Calculated properties

crystal  space group  method  result
NbZrMnK$_5$O$_5$F$_6$  P$\bar{4}$2$_1$m, No. 113  r2SCAN+U+rVV10  magnetic moment per atom 0.00 μB per atom
Hf$_2$N$_2$Cl  P$\bar{3}$m1, No. 164  r2SCAN  energy width ΔE of the transparent range above the lowest plasmon resonance 0.00 eV; width of the photon-energy range with indefinite permittivity 0.22 eV; CIELAB chroma C*$_{ab}$ 29; CIELAB L* 43; color coordinate a* 28; b* (yellowness/blueness) 8
NiPrGe  Pnma, No. 62  r2SCAN  intraband plasma energy at the r2SCAN level 2.87 eV; electrical resistivity of a square nanowire 8 nm wide at 300 K (r2SCAN) 112.3 micro-ohm cm; phonon-limited resistivity at 77 K from the Ziman formula (r2SCAN) 24.37 micro-ohm cm; Drude relaxation time at 300 K 4.8 fs; phonon-limited (1/ρ)(dρ/dT) at T = 300 K from r2SCAN 0.347 % per K; resistivity ratio of the least conductive to the most conductive direction at the r2SCAN level 1.44
AuS$_3$O$_9$F$_3$  P2$_1$/c, No. 14  HSE06+D3  magnetic moment per atom 0.00 μB per atom